First-principles data

When threefold-coordinated Si atom bonded to two N and one O, close to the Si4O5N2/Si(001) interface (1.9 Å into the amorphous Si4O5N2 from interface 1, total charge 0, reaction: Si• + H2O → Si-OH + H) is calculated with r2SCAN+rVV10 (remark: one path at one site in one model; an end point may not be fully relaxed; the path dips below its start; not checked against measurements), the energy difference between final and initial states, E_f − E_i is -0.03 eV. When the complex formed by substitutional aluminum on the gallium site and interstitial nitrogen in wurtzite GaN (P6_3mc) (charge +1, spin 1, about Cs symmetry, nucleus: N with 1 N at 1.26 Å and 2 Ga at 1.96 Å, part of the defect and with the most spin) is calculated with HSE06 hybrid DFT, the ¹⁴N principal hyperfine coupling constant (smallest in magnitude) is 9.78 MHz, the ¹⁴N principal hyperfine coupling constant (middle by magnitude) is -10.4 MHz, the A(¹⁴N) principal value (largest in magnitude) is 39.0 MHz and the core spin-polarisation contribution to the ¹⁴N Fermi contact term is -22.5 MHz. We ran r2SCAN+rVV10 on MeOH adsorbed on hydroxylated rutile SnO2(110), with 4.7 terminal OH and 4.7 bridging OH per nm² (coverage 0.78 per nm², intact) and found that its net atoms-in-molecules (Bader) charge on the adsorbate is 0.01 e and its vacuum level shift ΔE_vac due to adsorption is 0.07 eV. When the Σ19 (32-50) twin boundary in WC-type MoP is calculated with r2SCAN meta-GGA (remark: not checked against measurements), the Griffith work of fracture to the crystal's plain, relaxed surfaces is 3.82 J m⁻² and the ideal brittle fracture energy of the perfect lattice on the GB planes is 5.07 J m⁻². When indium-doped bulk AlN in the graphite-like hexagonal phase (sheets held planar, 16.7% total doping on a cation basis, alternating doped and undoped sheets) (stress-free, Al40In8N48 cell) is calculated with HSE06 on r2SCAN+rVV10 geometries (remark: this method missed its lab check), the calculated E_gap (counting any defect levels) is 3.5 eV. We ran LAK on r2SCAN geometries on an O atom (bonded to 3 In and 1 Ga at 1.98 to 2.25 Å) in amorphous phase of In-Ga-Zn-O with 3:1:1 cation stoichiometry (defect-free, quenched sample 1) (remark: such values missed their lab check; a learned potential made the glass) and found that its NQCC C_Q for ¹⁷O is 2.11 MHz. When an inhibitor layer of butanethiol (bound by BuSH + NH2* → C4H9S* + NH3) on amorphous Si2N2O functionalized with NH2 at 1.7/nm², OH at 3.4/nm² and NH at 3.4/nm² (1.18 nm² cell) is calculated with HSE06-D3(BJ)//r2SCAN+rVV10 (remark: r2SCAN+rVV10 missed its lab check on layers' densities and losses; another form might fill its gaps; one patch of a glass that a learned potential made; the slab has a lower form; this layer may not form), the incremental reaction energy per molecule from 0.8 to 1.7 molecules per nm² is -0.26 eV. When N2H4* → 2 NH2* on F-precovered Mo(110) (10.7 F/nm²) (1.12 nm² cell) is calculated with r2SCAN+rVV10//rev-vdW-DF2 (remark: the same calculation in rev-vdW-DF2 missed its lab check on clean surfaces' barriers; the layer has a lower arrangement that the search missed; any barrier to entering the layer is left out), the transition-state level on the energy profile, with the gas-phase reactant as zero is -1.45 eV.